HSE06 at r2SCAN's lattice gives a Cl–P defect pair (Cl_C–P_Si) in 4H-silicon carbide [P6₃mc] (4H polytype, charge +1, Cs symmetry, local vibrational mode: the 3rd highest of 3, mostly of atoms other than the defect's P, in a phonon gap) (remark: its lab check passed, but had no case like this) a ν_harm of 680 1/cm.
PBEsol predicts that the band of the antisymmetric Si-C stretch of CH3 bonded to Si (mixed with the motion of the slab's own bonds; rock of CH3 bonded to Si; 2 modes per cell) at the reacting site before the step O-SiMe3* + MoO2Cl2 → O-MoO2Cl* + SiMe3Cl (earlier: SiMe3(NMe2) binds at O-H and loses NMe2 as HNMe2) on OH-terminated α-cristobalite SiO₂(101) with 4.9 single Si-OH groups per nm² (1.6 nm² surface cell) (remark: such values missed their lab check in r2SCAN+rVV10; less sure, as it couples to atoms that were held) has an ω_harm (intensity-weighted mean) of 671 1/cm.
r2SCAN+rVV10 gives the band of the Si-Si stretch of SiH bonded to two Cl and Si (mixed with the motion of the slab's own bonds; symmetric Si-Cl stretch of Cl bonded to Si; one mode per cell) at the reacting site after the step SiHCl3(g) → SiHCl2* + Cl* (at the two atoms of one dimer (bare Si and bare Si)) on otherwise Cl-covered Si(001)-2×1 (2.4 nm² cell) (remark: the product may have lower forms; less sure, as it couples to atoms that were held) a ν̃_harm of 431 1/cm and a harmonic vibrational frequency upon H-to-D isotopic substitution of 427 1/cm.
r2SCAN+rVV10 predicts that the band of the up-and-down vibration of H bonded to three Mo (mixed with the in-plane vibration of H bonded to three Mo; one mode per cell) at the reacting site after the step OH* → O* + H* (earlier: OH is adsorbed alone) on bare Mo(110) (1.1 nm² cell) (remark: such values missed their lab check in r2SCAN+rVV10; the product may have lower forms) has a ν̃_harm of 1188 1/cm and a harmonic vibrational frequency upon H-to-D isotopic substitution of 841 1/cm.
HSE06 at r2SCAN's lattice gives an Al–N defect pair (Al_In–N_O) in bixbyite indium(III) oxide [Ia-3] (charge +2, C1 symmetry, local vibrational mode: the 2nd highest of 3 found about its light atoms, shared by the defect's Al and N) (remark: its lab check passed, but had no case like this) a ν_harm of 685 1/cm.
r2SCAN+rVV10 predicts that the band of the antisymmetric Si-C stretch of CH3 bonded to Si (mixed with the rock of CH3 bonded to Si; one mode per cell) at the reacting site after the step O-H* + SiMe3(NMe2) → O-SiMe3* + HNMe2 on Ge(100)-(2×1), with one OH and one H on each dimer, and every OH on the same side of the row (1.3 nm² cell) (remark: the product may have lower forms) has a ν̃_harm of 689 1/cm and a harmonic vibrational frequency upon H-to-D isotopic substitution of 555 1/cm.
r2SCAN+rVV10 predicts that the band of the Si-O stretch of O bonded to Ga and Si (one mode per cell) at the reacting site after the step O-SiH2(NHtBu)* + H2O → O-SiH2(OH)* + tBuNH2 (earlier: SiH2(NHtBu)2 binds at O-H and loses NHtBu as tBuNH2) on a-InGaZnO₄ (6.9 OH/nm²) (1.2 nm² surface cell) (remark: such values missed their lab check in r2SCAN+rVV10; one small patch, and a learned potential made the glass; the product may have lower forms) has a ν̃_harm of 1019 1/cm and a harmonic vibrational frequency upon H-to-D isotopic substitution of 1009 1/cm.
r2SCAN+rVV10 gives the band of the skeletal bend at B bonded to two F and Ru (mixed with the Ru-F stretch of F bonded to B and Ru; the higher in wavenumber of 2 such; one mode per cell) at the reacting site before the step F* + BF2* → BF3 (earlier: BF3 dissociates at its bond to F) on bare Ru(0001) surface (1.0 nm² surface cell) (remark: such values missed their lab check in r2SCAN+rVV10) a ν̃_harm of 564 1/cm.
r2SCAN+rVV10 predicts that the band of the bend of OH bonded to two Zr (the 2nd highest in wavenumber of 3 such; 3 modes per cell) at the reacting site before the step O-H* + MoO2Cl2 → O-MoO2Cl* + HCl on (001) facet of monoclinic ZrO₂ hydroxylated to 7.5 bridging OH sites per nm² (1.1 nm² surface cell) (remark: such values missed their lab check in r2SCAN+rVV10) has an ω_harm (intensity-weighted mean) of 696 1/cm and a harmonic vibrational frequency upon H-to-D isotopic substitution of 532 1/cm.
r2SCAN+rVV10 predicts that the band of the antisymmetric Si-N stretch of NH bonded to two Si (one mode per cell) at the reacting site after the step N-H* + HfBr4 → N-HfBr3* + HBr on β-Si₃N₄(0001) covered with NH₂ (6.0 nm⁻²) and NH (6.0 nm⁻²) (1.5 nm² surface cell) (remark: such values missed their lab check in r2SCAN+rVV10; the product may have lower forms) has a ν̃_harm of 969 1/cm.
HSE06 at r2SCAN's lattice predicts that a C–vacancy defect pair (C_Si–v_Si) in zinc-blende SiGe (an ordered alloy, charge -1, Cs symmetry, local vibrational mode: the 3rd highest of 3) (remark: the ground state's spin is unsure; the cell may be too small) has an ω_harm (64-site cell, 1 k-point) of 549 1/cm.
HSE06 at r2SCAN's lattice gives a C–Si defect pair (C_O–Si_Hf) in ferroelectric orthorhombic hafnia (charge +2, at a 4-fold site of O, C1 symmetry, local vibrational mode: the highest of 3, shared by the defect's C and Si) (remark: its lab check passed, but had no case like this; the structure may be metastable in r2SCAN) an ω_harm (96-site cell, 1 k-point) of 988 1/cm.
r2SCAN+rVV10 gives the band of the Ga-N stretch of NH bonded to Ga and Si (mixed with the Si-N stretch of NH bonded to Ga and Si; one mode per cell) at the reacting site after the step N-H* + SiMe3(NMe2) → N-SiMe3* + HNMe2 on GaN(10-10) with all Ga on-top sites singly occupied by NH₂ and all N on-top sites by H (1.0 nm² surface cell) (remark: the product may have lower forms) a ν̃_harm of 499 1/cm and a harmonic vibrational frequency upon H-to-D isotopic substitution of 443 1/cm.
PBEsol at r2SCAN's lattice gives a C–Mg defect pair (C_Al–Mg_Al) in α-aluminum oxide [R-3c] (charge +3, C1 symmetry, local vibrational mode: the 3rd highest of 3, mostly of atoms other than the defect's C) (remark: its lab check passed, but had no case like this; the ground state's spin is unsure) a ν_harm of 1042 1/cm.
PBEsol gives the band of the symmetric Mo-O stretch of O bonded to Ir and Mo (one mode per cell) at the reacting site before the step MoO2Cl* → MoO2* + Cl* (earlier: MoO2Cl2 dissociates at its bond to Cl) on bare Ir(111) surface (1.0 nm² surface cell) (remark: such values missed their lab check in r2SCAN+rVV10) a ν̃_harm of 797 1/cm.